Simulation summary

We ran r2SCAN on Cs2KOI [P4/mmm] (remark: doubtful) and found that its directional harmonic mean hole mass ⟨1/m_h*⟩⁻¹ is 1.008 m_e.